Simulation summary

compound  symmetry  method  mean atomic volume [Å³/atom]
monoclinic CaLa2Au8  No. 12  r2SCAN meta-GGA  22.6
TlHg2TcF6  P21/m  r2SCAN+rVV10  19.6
YCuZn6  R-3m  r2SCAN meta-GGA  16.0
cubic Y4MgCo  No. 216  r2SCAN meta-GGA  26.5